First-principles data

WCrP2 (P3m1) was studied in PBEsol, where its density of states within about 0.4 eV of the Fermi level equals 0.563 states/eV per atom.
Within PBE+D3(BJ), neutral interstitial S in ordered Ta0.25Nb0.75SSe (P3m1) (36-site supercell) is found to have a density of states within about 0.4 eV of the Fermi level of 0.564 states/eV per atom.
WCuAl4 (Cmme) was studied in optB86b-vdW, where its density of states within about 0.4 eV of the Fermi level equals 0.455 states/eV per atom.
A neutral Hf-on-Ti antisite defect in ordered Hf0.5Ti0.5SeTe (P3m1) (24-site supercell) was studied in PBE+D3(BJ), where its density of states within about 0.4 eV of the Fermi level equals 0.325 states/eV per atom.
Within LDA, Sm-type Li is found to have a density of states within about 0.4 eV of the Fermi level of 0.460 states/eV per atom.
A neutral vacancy on the P sublattice in Cs4PBr (R-3m) (24-site supercell) was studied in PBE, where its density of states within about 0.4 eV of the Fermi level equals 0.358 states/eV per atom.
TiTaAl4 (Amm2) was studied in RPBE, where its density of states within about 0.4 eV of the Fermi level equals 0.438 states/eV per atom.
Within PBEsol, Ti5NbC3N3 (Cm) is found to have a density of states within about 0.4 eV of the Fermi level of 0.325 states/eV per atom.
Within PBEsol, inverse perovskite Sc3AlN is found to have a density of states within about 0.4 eV of the Fermi level of 0.429 states/eV per atom.
Ta2Nb13C6N9 (P1) (dopant pair: middle) was studied in r²SCAN, where its density of states within about 0.4 eV of the Fermi level equals 0.430 states/eV per atom and its interaction energy of the pair (negative for attraction) equals 0.015 eV.
famatinite (Cu3SbS4) was studied in PBEsol, where its density of states within about 0.4 eV of the Fermi level equals 0.322 states/eV per atom.
Within PBEsol, La2AuAgSb4 (P-4m2) is found to have a density of states within about 0.4 eV of the Fermi level of 0.288 states/eV per atom.
Within r²SCAN, La substituting for Sr in SrPd5 (P6/mmm) (25% La) is found to have a density of states within about 0.4 eV of the Fermi level of 0.788 states/eV per atom.
Within PBEsol, PdPtGe (Pm) is found to have a density of states within about 0.4 eV of the Fermi level of 0.229 states/eV per atom.
A substitutional B impurity at the Si site (site 3 of 4) in Sn2Si4C5Ge (Cm) (12.5% B doping) was studied in SCAN, where its density of states within about 0.4 eV of the Fermi level equals 0.055 states/eV per atom.
A neutral vacancy on the Ge sublattice in MAX-phase Ti2CGe (32-site supercell) was studied in PBEsol, where its density of states within about 0.4 eV of the Fermi level equals 0.475 states/eV per atom.
A neutral interstitial H atom in WGe2 (I4/mmm) (48-site supercell) was studied in optB88-vdW, where its density of states within about 0.4 eV of the Fermi level equals 0.266 states/eV per atom.
Within r²SCAN, a substitutional Sc impurity at the Ti site in TiVC2 (P4/mmm) (site fraction 1/8) is found to have a density of states within about 0.4 eV of the Fermi level of 0.373 states/eV per atom.
Within PBEsol, a substitutional Y impurity at the Nb site in NbSi2C3 (P3m1) (11.1% Y doping) is found to have a density of states within about 0.4 eV of the Fermi level of 0.309 states/eV per atom.
A substitutional In impurity at the Sn site in ordered Sn0.25Ge0.75 (R3m) (25% In doping) was studied in r²SCAN, where its density of states within about 0.4 eV of the Fermi level equals 0.162 states/eV per atom.
Within PBEsol, TiSn2S3Se3 (P3m1) is found to have a density of states within about 0.4 eV of the Fermi level of 0.162 states/eV per atom.
A substitutional P impurity at the C site (next to 4 Si) in NbSi4C5 (Cm) (site fraction 1/25) was studied in r²SCAN, where its density of states within about 0.4 eV of the Fermi level equals 0.213 states/eV per atom.
Within LDA, D019 NbCo3 (remark: doubtful: the average over energy may be far from the value at the Fermi level itself, and can even change the other way) is found to have a density of states within about 0.4 eV of the Fermi level of 1.172 states/eV per atom.
A substitutional Sn impurity at the Al site (site 4 of 5) in Nb2Rh5Cu2Al5 (P4mm) (20% Sn doping) was studied in LDA (remark: doubtful: the average over energy may be far from the value at the Fermi level itself, and can even change the other way), where its density of states within about 0.4 eV of the Fermi level equals 0.463 states/eV per atom.